First-principles data

LAK with a full core hole on r2SCAN geometries run on amorphous In-Ga-Zn oxide (In:Ga:Zn = 2:1:3), O atom (neighbours Zn at 1.98 Å (which has 4 O), Ga at 2.00 Å (5 O), Zn at 2.05 Å (4 O), In at 2.28 Å (6 O)), defect-free, quenched sample 6, 1 eV broadening, energy scale calibrated to ZnO's measured peak (remark: not checked against measurements; a learned potential made the glass) finished: O K-edge σ_abs at peak 1 of 4 = 1.19 Mb, O K-edge XAS peak cross-section (peak 2 of 4) = 1.19 Mb, O K-edge XANES intensity at the top of peak 3 of 4 (as a cross section) = 0.60 Mb, peak absorption cross section σ_peak at the oxygen K edge (4th peak out of 4) = 0.47 Mb
HSE06//r2SCAN+rVV10 run on single Pt adatom on monolayer h-BN under 3% of biaxial tension (remark: the same calculation in r2SCAN+rVV10 missed its lab check on barriers) finished: ΔE_hop, easy direction = 0.727 eV
r2SCAN+rVV10 run on β-Si3N4(0001) with 6.0 NH2 and 6.0 NH per nm², reaction N-H* + Pt(MeCp)Me3 → N-Pt(MeCp)Me2* + CH4 (first ligand exchange), 1.50 nm² cell (remark: not checked against measurements) finished: energy of adsorption of the unreacted species (exothermic taken as negative) = -0.66 eV, net energy change from isolated reactants to isolated products = 0.24 eV, overall reaction energy at the most favourable site found (isolated reactants → isolated products) = -0.01 eV, ΔE_rxn from separated reactants to products still adsorbed on the surface = 0.20 eV, energy required to desorb the gaseous product = 0.04 eV
r2SCAN ΔSCF on HSE06 geometries run on a-HfO2-coated a-In3GaZn2O8, O atom (bonded to 3 Hf at 2.00 to 2.22 Å; 2.8 Å from the defect's centre; 1.9 Å into the amorphous HfO2 from the interface) at an O vacancy (charge 0; 0.7 Å into the amorphous In3GaZn2O8 from the interface) in a stack (remark: atoms' shifts narrowly missed their lab check; one small model of the interface) finished: O 1s BE shift (reference: mean peak position inside the amorphous HfO2, defect absent) = 0.27 eV
transition-state theory on rev-vdW-DF2 run on individual In adatom on the bare Ta-terminated (0001) face of θ-phase TaN (remark: the same calculation in r2SCAN+rVV10 missed its lab check on barriers; only a scale, as the barrier is under 3 kT) finished: hopping rate per path in the easiest direction at 100 °C = 1.1e+11 s⁻¹, hopping rate per path in the easiest direction at 250 °C = 2.3e+11 s⁻¹, hopping rate per path in the easiest direction at 400 °C = 3.5e+11 s⁻¹
HSE06-D3//r2SCAN+rVV10 run on NH2 adsorbed on α-cristobalite SiO2(101) with 4.9 Cl per nm², coverage 0.61 per nm², intact (remark: not checked against measurements; at best metastable, as a reacted form is lower in r2SCAN+rVV10) finished: adsorption energy, negative when adsorption is favourable = -0.26 eV
optB86b-vdW run on SnSSe/SnSe2 heterobilayer (top/bottom) in AbC/AcB stacking, upper layer S-Sn-Se bottom to top, anion positions in capital letters, lowest plane first, strained to remove the lattice mismatch (remark: not checked against measurements) finished: valence-band maximum (VBM) vs. vacuum above the slab = -5.767 eV, E_CBM w.r.t. the vacuum above the top surface = -5.336 eV
r²SCAN run on ZnO, N–S complex (N_O–S_O), charge -1, C1 symmetry, local vibrational mode: the highest of 4 (remark: its lab check passed, but had no case like this) finished: harm. freq. = 668 1/cm, harmonic frequency ω with nitrogen-15 substituted for the defect's nitrogen-14 atom = 649 1/cm